1. hexagonal ZrWN2 (space group #174): MACE-MPA-0 (machine-learned potential) lowest optical phonon at the zone centre (negative if imaginary) 43.41 cm⁻¹
2. rhombohedral SnSi6CGe6 (space group #160): MACE-MPA-0 (machine-learned potential) lowest optical phonon at the zone centre (negative if imaginary) 30.57 cm⁻¹
3. rhombohedral Rb3TeO3F3 (space group #146): DFT (PBEsol) lowest optical phonon at the zone centre (negative if imaginary) 49.05 cm⁻¹, mean electronic relative permittivity 2.541, long-wavelength refractive index (mean over directions) 1.594, birefringence (extraordinary less ordinary index) -0.015
4. rhombohedral BeHg2Zn2Se5 (space group #160): PET-OMat-S (machine-learned potential) lowest optical phonon at the zone centre (negative if imaginary) 16.91 cm⁻¹
5. tetragonal InAlB2P4 (space group #121): DFT (PBEsol) lowest optical phonon at the zone centre (negative if imaginary) 121.9 cm⁻¹
6. cubic V6MoFe (space group #200): MACE-MPA-0 (machine-learned potential) lowest optical phonon at the zone centre (negative if imaginary) 124.3 cm⁻¹
7. orthorhombic Au2MgGeS4 (space group #31): PET-OMat-S (machine-learned potential) lowest optical phonon at the zone centre (negative if imaginary) 26.58 cm⁻¹
8. tetragonal CoAu2Ni2 (space group #107): PET-OMat-S (machine-learned potential) lowest optical phonon at the zone centre (negative if imaginary) 67.32 cm⁻¹
9. cinnabar-type mercuric selenide, under an applied pressure of 2 GPa: PET-MAD-S 1.6+D3(BJ) (machine-learned potential) lowest optical phonon at the zone centre (negative if imaginary) 34.30 cm⁻¹
10. orthorhombic CoNi4Ru3 (space group #35): PET-OMat-S (machine-learned potential) lowest optical phonon at the zone centre (negative if imaginary) 108.4 cm⁻¹
11. rhombohedral AlBN2 (space group #160): PET-OMAD-S (machine-learned potential) lowest optical phonon at the zone centre (negative if imaginary) 301.1 cm⁻¹
12. monoclinic Mn3Ni7 (space group #12): MACE-MPA-0 (machine-learned potential) (remark: not the ground state) lowest optical phonon at the zone centre (negative if imaginary) 116.5 cm⁻¹
13. ScZr4Tl5 (space group P4/mmm): PET-OMat-S (machine-learned potential) lowest optical phonon at the zone centre (negative if imaginary) 32.31 cm⁻¹
14. tetragonal HfZrAg (space group #123): PET-MAD-S 1.6 (machine-learned potential) lowest optical phonon at the zone centre (negative if imaginary) 67.83 cm⁻¹
15. monoclinic UZn2P2O10 (space group #12): PET-OMat-S (machine-learned potential) lowest optical phonon at the zone centre (negative if imaginary) 41.79 cm⁻¹
16. orthorhombic MoIr2Co (space group #38): MACE-MPA-0 (machine-learned potential) lowest optical phonon at the zone centre (negative if imaginary) 93.48 cm⁻¹
17. tetragonal Ag3CuAl4Te8 (space group #81): PET-OMat-S+D3(BJ) (machine-learned potential) lowest optical phonon at the zone centre (negative if imaginary) 19.00 cm⁻¹
18. orthorhombic SrCu3InTe4 (space group #40): SevenNet-l3i5 (machine-learned potential) lowest optical phonon at the zone centre (negative if imaginary) 25.35 cm⁻¹
19. tetragonal Y2ScBN4 (space group #119): PET-MAD-S 1.6 (machine-learned potential) lowest optical phonon at the zone centre (negative if imaginary) -426.7 cm⁻¹
20. hexagonal TiNi3SiGe (space group #187): PET-OMat-S (machine-learned potential) lowest optical phonon at the zone centre (negative if imaginary) -147.9 cm⁻¹
21. tetragonal CrFe2Ni5 (space group #139): DFT (PBEsol) (remark: doubtful) lowest optical phonon at the zone centre (negative if imaginary) 125.3 cm⁻¹
22. trigonal CsCdCoH6 (space group #149): DFT (PBEsol) lowest optical phonon at the zone centre (negative if imaginary) 47.22 cm⁻¹
23. tetragonal BaHfP2 (space group #129): PET-OMat-S (machine-learned potential) lowest optical phonon at the zone centre (negative if imaginary) 49.96 cm⁻¹
24. monoclinic SnSi3O8 (space group #5): MACE-MPA-0+D3(BJ) (machine-learned potential) lowest optical phonon at the zone centre (negative if imaginary) 74.30 cm⁻¹